Calculated properties

| formula | observed | theory | calculated band gap [eV] |
|---|---|---|---|
| tetragonal perovskite NaTaO3 | NaTaO3 (perovskite, Pnma): band gap 4.0 eV (powder, solid-state synthesis at 850 °C) | HSE06 | 3.71 |